gaseous Ga(OMe)2, name: dimethoxogallium
functional: ωB97M-V//ωB97X-D3(BJ)
Ga 4s component of the MO hosting the attached electron after geometry relaxation of the anion: 44 %
O 2p component of the MO hosting the attached electron after geometry relaxation of the anion: 23 %
Ga 4p component of the MO hosting the attached electron after geometry relaxation of the anion: 22 %
proportion of the added electron's orbital lying outside the occupied shells of the free atoms at the optimized anion geometry: 4 %
RMS orbital radius of the additional electron in the relaxed negative ion: 1.9 Å

gaseous GaCl(OH)2, name: chlorodihydroxogallium
functional: ωB97M-V//ωB97X-D3(BJ)
Ga 4s component of the MO hosting the attached electron after geometry relaxation of the anion: 36 %
Ga 4p component of the MO hosting the attached electron after geometry relaxation of the anion: 23 %
O 2p component of the MO hosting the attached electron after geometry relaxation of the anion: 16 %
Cl 3p component of the MO hosting the attached electron after geometry relaxation of the anion: 11 %
proportion of the added electron's orbital lying outside the occupied shells of the free atoms at the optimized anion geometry: 9 %
RMS orbital radius of the additional electron in the relaxed negative ion: 2.0 Å

gaseous GaCl2(OtBu), name: (tert-butoxo)dichlorogallium
functional: ωB97M-V//ωB97X-D3(BJ)
Ga 4s component of the MO hosting the attached electron after geometry relaxation of the anion: 35 %
Ga 4p component of the MO hosting the attached electron after geometry relaxation of the anion: 28 %
Cl 3p component of the MO hosting the attached electron after geometry relaxation of the anion: 23 %
O 2p component of the MO hosting the attached electron after geometry relaxation of the anion: 4 %
proportion of the added electron's orbital lying outside the occupied shells of the free atoms at the optimized anion geometry: 6 %
RMS orbital radius of the additional electron in the relaxed negative ion: 2.0 Å

gaseous GaMe(OEt), name: ethoxo(methyl)gallium
functional: ωB97M-V//ωB97X-D3(BJ)
Ga 4s component of the MO hosting the attached electron after geometry relaxation of the anion: 32 %
Ga 4p component of the MO hosting the attached electron after geometry relaxation of the anion: 29 %
C 2p component of the MO hosting the attached electron after geometry relaxation of the anion: 18 %
O 2p component of the MO hosting the attached electron after geometry relaxation of the anion: 7 %
proportion of the added electron's orbital lying outside the occupied shells of the free atoms at the optimized anion geometry: 7 %
RMS orbital radius of the additional electron in the relaxed negative ion: 2.1 Å